Q: What does LDA give for Al<sub>3</sub>Co<sub>2</sub>Pd [P-3m1, no. 164] (remark: doubtful)?
A: The average volume per atom is 11.9 Å³ per atom.

Q: What does r²SCAN give for Heusler-type Mn<sub>3</sub>Si?
A: The magnetization M is 0.75 μ_B/atom.

Q: What does r²SCAN give for SiTiV [P4/nmm, no. 129] (-2% uniaxial strain along [100])?
A: The average volume per atom is 14.4 Å³ per atom.

Task: estimate the r²SCAN result for Mg4ZnO5 [R-3m] (+0.8% biaxial strain in the (0001) plane).
Answer: average volume per atom 9.5 Å³ per atom

Task: estimate the HSE06 result for BiTeO [I4/mmm] (remark: doubtful).
Answer: calculated lowest direct bandgap 0.993 eV

Task: estimate the MACE-MPA-0 (machine-learned potential) result for AuCu<sub>6</sub>Zn [P4/mmm, no. 123].
Answer: lowest zone-center optical phonon frequency (negative if imaginary) 87.26 1/cm

Task: estimate the r²SCAN result for Hg<sub>2</sub>MgTe<sub>5</sub>Zn<sub>2</sub> [Imm2, no. 44].
Answer: hole eff. mass (directional harmonic avg.) 0.198 m_e

Task: estimate the HSE06 result for AuSn2In [I-4m2] (on the lattice of AuAg2In).
Answer: density of electronic states g(E) within roughly 0.2 eV on either side of the Fermi level 0.268 states/eV per atom

Q: What does PET-OMat-S (machine-learned potential) give for Cu<sub>2</sub>NbTa<sub>3</sub>W<sub>2</sub> [Pmm2, no. 25]?
A: The lowest zone-center optical phonon frequency (negative if imaginary) is 99.62 1/cm.

Task: estimate the PET-OMat-S (machine-learned potential) result for Ga2SeTeS [#9].
Answer: average volume per atom 27.4 Å³ per atom

Task: estimate the HSE06 result for Sc2CH2 [P-3m1] (+0.5% biaxial strain in the (0001) plane) (remark: without LO-TO splitting).
Answer: top zone-centre optical mode 1178 1/cm

Task: estimate the r2SCAN+rVV10 result for Hg<sub>2</sub>In<sub>2</sub>Sr [I4/mmm, no. 139].
Answer: density of electronic states g(E) within roughly 0.2 eV on either side of the Fermi level 0.345 states/eV per atom

Task: estimate the SCAN result for Al<sub>3</sub>As<sub>2</sub>B<sub>3</sub>P<sub>4</sub> [P3m1, no. 156] (remark: doubtful: it includes the strain energy of another functional's geometry).
Answer: heat of formation -0.25 eV per atom

Task: estimate the r²SCAN result for BaO<sub>2</sub>Zn [P3<sub>1</sub>21, no. 152].
Answer: lowest zone-center optical phonon frequency (negative if imaginary) 75.96 1/cm, Tr(κ<sub>L</sub>)/3 at room temperature 2.835 W/(m·K), κ<sub>L</sub> (⊥ c, 300 K) 2.677 W/(m·K), c-axis phonon thermal conductivity κ<sub>ph</sub> at room temperature 3.152 W/(m·K) and directionally averaged lattice thermal conductivity at room temperature without isotope scattering 2.844 W/(m·K)

Task: estimate the PET-OMat-S+D3(BJ) (machine-learned potential) result for AgHS [Aem2, no. 39] (-1.5% biaxial strain in the (100) plane) (remark: without LO-TO splitting).
Answer: top zone-centre optical mode 2358 1/cm

Q: What does HSE12 give for AlAuTa [P6<sub>3</sub>/mmc, no. 194]?
A: The bulk modulus B<sub>0</sub> is 186 GPa.

Task: estimate the PBEsol result for HfPdZn<sub>2</sub> [F-43m, no. 216] (remark: without LO-TO splitting).
Answer: top zone-centre optical mode 183 1/cm

Task: estimate the PBEsol result for Ta<sub>3</sub>V<sub>2</sub> [R-3m, no. 166].
Answer: calculated VBM–CBM gap 0.00 eV

Q: What does LDA give for Ag<sub>2</sub>PRbS<sub>4</sub> [I-42m, no. 121]?
A: The CBM effective mass is 0.22 m_e.

Q: What does PET-MAD-S 1.6 (machine-learned potential) give for La4Y2SnSiC2 [I4/mmm]?
A: The bulk modulus B<sub>0</sub> is 72 GPa.

Q: What does SCAN+rVV10 give for AgF<sub>6</sub>GaRb [C2, no. 5]?
A: The average volume per atom is 17.2 Å³ per atom.

Q: What does MACE-MPA-0 (machine-learned potential) give for B2 AlCo?
A: The average volume per atom is 11.6 Å³ per atom.

Q: What does r2SCAN+D3(BJ) give for AgGaP<sub>2</sub>SSe<sub>5</sub> [P1, no. 1]?
A: The mean Se NN distance is 2.199 Å.

Task: estimate the r²SCAN result for AlIn<sub>4</sub>P<sub>5</sub> [Imm2, no. 44].
Answer: hole eff. mass (directional harmonic avg.) 0.236 m_e